| Crystal | Space group | System | Theory | Remark | Result |
|---|---|---|---|---|---|
| Co₄NiPtAl₆ | C2/m | - | DFT-HSE06 | doubtful | average volume per atom 12.2 Å³ per atom |
| Ba4SbI5 | C2/m | - | optPBE-vdW | - | hole effective mass (harmonic mean over directions) 0.726 mₑ |
| YRuRhSn (110) | F4̄3m | slab thickness = 4.6 Å | DFT-r2SCAN | doubtful | electronic density of states near the Fermi level (within about 0.2 eV) 0.675 states/eV per atom |
| ordered Sn₀.₂₅Ge₀.₇₅Se₀.₈₇₅Te₀.₁₂₅ | Cm | - | DFT-HSE06 | - | calculated maximum bandgap in the neighbourhood of the Fermi energy 1.013 eV; calculated energy gap between occupied and unoccupied states 1.013 eV |